Simulation summary

α-cristobalite SiO2(101) with 4.9 single silanols per nm², band of the Si-O stretch of O bonded to Al and Si (mixed with the bend of OH bonded to Al and Si; one mode per cell) at the reacting site after the step O-SiMe3* + AlMe2(OiPr) → O-AlMe(OiPr)* + SiMe4 (earlier: SiMe3(NMe2) binds at O-H and loses NMe2 as HNMe2), 1.6 nm² cell by GGA-PBEsol (remark: not checked against measurements; the product may have lower forms) → absolute IR intensity A per cell (E-field perpendicular to the surface) 73 km/mol
a-InGaZnO4 with 6.9 surface OH sites per nm², band of the scissor of SiH2 bonded to two O (one mode per cell) at the reacting site after the step O-H* + O-SiH2(NEt2)* → (O)2SiH2* + HNEt2 (earlier: SiH2(NEt2)2 binds at O-H and loses NEt2 as HNEt2), simulation cell of 1.2 nm² by GGA-PBEsol (remark: not checked against measurements; one small patch, and a learned potential made the glass; the product may have lower forms; rough, from few k-points) → integrated IR absorption intensity per cell, summed over both in-plane polarisations 180 km/mol
otherwise hydrogen-covered silicon (110) face, band of the Si-H stretch of SiH bonded to Ge and two Si (one mode per cell) at the reacting site after the step AsH3(g) → AsH2* + H* (at two bonded surface atoms (bare Ge and bare Ge)), simulation cell of 1.3 nm² by rev-vdW-DF2 (remark: not checked against measurements; the product may have lower forms) → absolute IR intensity A per cell (E-field perpendicular to the surface) 4.2 km/mol